DFT results

At the r²SCAN level, LiThON [Pnma, orthorhombic] shows a ΔE<sub>f</sub> of -2.32 eV/atom. At the r²SCAN level, Ce2W9O27 [R-3] shows a density of 7.70 g/cm³, a formation energy with respect to competing phases of -5 meV/atom, a cohesion energy of 6.63 eV/atom and a Fermi-level density of states of 0.21 per eV per atom. At the r²SCAN level, Cu<sub>2</sub>MgAl<sub>2</sub>Te<sub>5</sub> [C2, monoclinic] shows a density of 4.89 g/cm³, a formation energy with respect to competing phases of 23 meV/atom and a cohesion energy of 3.33 eV/atom. At the r²SCAN+rVV10 level, Sr2CrReO6 [I4/m] shows a density of 7.17 g/cm³, a cohesion energy of 5.94 eV/atom and a Fermi-level density of states of 0.256 per eV per atom. At the r²SCAN+rVV10 level, RaBaSiS<sub>4</sub> [Pnma, orthorhombic] shows a cell volume per atom of 27.9 Å3/atom. According to r²SCAN+U, Sr3Mn4O9 [P-6m2] has a largest atomic magnetic moment of 4.19 Bohr magnetons, a μ<sub>0M</sub> of 0.00 T and a lowest energy among non-FM spin configurations, referenced to FM of -69 meV per magnetic atom. At the GGA-PBE level, TaV<sub>2</sub>Co<sub>3</sub>Sb<sub>3</sub> [Imm2, orthorhombic] shows a density of 8.94 g/cm³, a formation energy with respect to competing phases of 25 meV/atom, a cohesion energy of 4.86 eV/atom and a Fermi-level density of states of 1.13 per eV per atom. At the r²SCAN+rVV10 level, IrSBr<sub>5</sub> [C2, monoclinic] shows a density of 4.74 g/cm³, a formation energy with respect to competing phases of 52 meV/atom and a cohesion energy of 2.79 eV/atom. At the r²SCAN+rVV10 level, Cs2Si2S5 [C2] shows a net magnetic moment μ of 0.00 Bohr magnetons per atom. According to r²SCAN, YMn8Al4 [I-4m2, tetragonal] has a density of 5.14 g/cm³, a cohesion energy of 3.61 eV/atom and a Fermi-level density of states of 0.97 per eV per atom. At the GGA-PBE level, BaPbV<sub>2</sub>O<sub>6</sub> [Fm-3m, cubic] shows a ΔE<sub>f</sub> of -2.26 eV/atom. At the r²SCAN with independent particles and HSE06's gap, at 589 nm level, KLiSi<sub>2</sub>O<sub>5</sub> [P2<sub>1</sub>, monoclinic] (gap: HSE06, wavelength: 589, thickness: 500) shows an index of refraction at λ = 589 nm (if hν is below the direct bandgap) of 1.54 and a double refraction at 589 nm (if that is longer than the direct-gap wavelength) of 0.016. At the HSE level, Na<sub>2</sub>Ni<sub>3</sub>O<sub>6</sub> [C2/m, monoclinic] shows a theoretical E<sub>gap</sub> of 2.15 eV. At the r²SCAN+rVV10 level, CsCu<sub>3</sub>Te<sub>2</sub> [C2/m, monoclinic] shows a density of 6.39 g/cm³, a formation energy with respect to competing phases of 30 meV/atom and a cohesion energy of 3.42 eV/atom. At the r²SCAN+rVV10 level, EuCu<sub>2</sub>F<sub>8</sub> [I422, tetragonal] shows a net magnetic moment μ of 0.64 Bohr magnetons per atom. At the HSE level, Sr2ZnO2Cl2 [I4/mmm] shows a theoretical lowest direct bandgap of 5.10 eV. At the r²SCAN level, TiCrAl<sub>6</sub> [P4/mmm, tetragonal] shows a density of 3.59 g/cm³, a cohesion energy of 4.03 eV/atom and a Fermi-level density of states of 0.36 per eV per atom. At the r²SCAN+rVV10 level, Sc2Sn3I8Br4 [P2] shows a net magnetic moment μ of 0.00 Bohr magnetons per atom. According to HSEsol, Li<sub>2</sub>InGaTe<sub>4</sub> [I-4, tetragonal] has a net magnetic moment μ of 0.00 Bohr magnetons per atom. According to BEEF-vdW against the same mixture, SrThO<sub>3</sub> (strontium thorate) [R3c, rhombohedral] (compare: mixture) has a BEEF-vdW energy relative to the mixture of competing phases of 48 meV/atom. According to r²SCAN, Tl<sub>4</sub>Ca<sub>3</sub>Mn<sub>2</sub>S<sub>7</sub> [P3m1, trigonal] has a cell volume per atom of 26.4 Å3/atom. According to r²SCAN+rVV10, Mn<sub>3</sub>Rh<sub>4</sub>As [R-3m, rhombohedral] has a largest atomic magnetic moment of 3.98 Bohr magnetons, a μ<sub>0M</sub> of 1.48 T, an abs(P(E<sub>F</sub>)) of 91 % and a lowest energy among non-FM spin configurations, referenced to FM of 25 meV per magnetic atom. At the HSE level, Li<sub>4</sub>AlTaN<sub>4</sub> [P2/m, monoclinic] shows a cell volume per atom of 8.8 Å3/atom. According to GGA-PBE, V<sub>2</sub>W<sub>3</sub>Si<sub>3</sub>C [P6<sub>3</sub>/mcm, hexagonal] has a ΔE<sub>f</sub> of -0.30 eV/atom. According to r²SCAN, NaMgAs [P4/nmm] has a clamped-ion permittivity ε<sub>∞</sub> computed with the r2SCAN functional of 6.64. According to GGA-PBE, Ni<sub>3</sub>P<sub>4</sub> [P2<sub>1</sub>/c, monoclinic] has a cell volume per atom of 13.8 Å3/atom. At the r²SCAN+D4 level, ZrH<sub>2</sub>Si<sub>2</sub>O<sub>5</sub> [C2, monoclinic] shows a static ε<sub>r</sub> of 5.3. At the r²SCAN level, LiAl<sub>2</sub>RuO<sub>6</sub> [R3, rhombohedral] shows an incompressibility of 196 GPa. According to GGA-PBE, CuMnSeI [P4/nmm, tetragonal] has a cell volume per atom of 28.8 Å3/atom. At the a fit to the RPA's screening (on r²SCAN's bands) level, wurtz-stannite AgCd<sub>2</sub>GaS<sub>4</sub> shows an inverse screening length of 1.24 Å⁻¹. At the r²SCAN level, KSi2O4Cl [R-3m] shows a density of 1.94 g/cm³, a formation energy with respect to competing phases of 59 meV/atom and a cohesion energy of 5.62 eV/atom. According to GGA-PBE, Na<sub>2</sub>MnTeO<sub>6</sub> [P-31c, trigonal] has a density of 4.33 g/cm³, a formation energy with respect to competing phases of -56 meV/atom and a cohesion energy of 4.26 eV/atom.